DFT results

When Sb₈Te₅S₇ (space group Pm) is calculated with DFT-LDA, the electron band mass is 0.27 m₀.

We ran mBJ on BaSrZrTiO₆ (space group Pmmm) and found that its electron band mass is 0.83 m₀.

When a nanosheet of BiSb₃S₃Te₃ (space group Cm) (layer number N = 1) is calculated with PBE+D3(BJ), the electron band mass is 0.13 m₀.

We ran DFT (PBE) on GaAl₄P₅ (space group I-4) (remark: doubtful) and found that its electron band mass is 0.34 m₀.

When CdZn3Se2STe (space group Cmm2) is calculated with PBE+D3(BJ), the electron band mass is 0.09 m₀.

When GeSn₄SiN₈ (space group Pm) is calculated with DFT (PBEsol), the electron band mass is 0.17 m₀.

We ran PBE+D3(BJ) on a nanosheet of BiSbS₂I₂ (space group Pmn2₁) (2L) and found that its electron band mass is 0.31 m₀.

We ran DFT-LDA on Rb₂CaCdCl₆ (space group P4/mmm) and found that its electron band mass is 0.41 m₀.